Task: estimate the GGA-PBEsol result for S diffusion along the coincidence interface of Rh(111) with TiN(001) (periodic interface cell with 16:11 surface cells, 4.3° between the lattices, TiN strain 2.4% × -0.8%) (remark: the same calculation in r2SCAN missed its lab check; an idealized interface).
Answer: migration barrier of the pair of substitutional S and a vacancy on Rh sites (along [-101]) 1.42 eV, migration barrier of the pair of substitutional S and a vacancy on Rh sites (along [1-21]) 1.42 eV, migration barrier of the S interstitial or interstitialcy (along [-101]) 1.54 eV and migration barrier of the S interstitial or interstitialcy (along [1-21]) 1.54 eV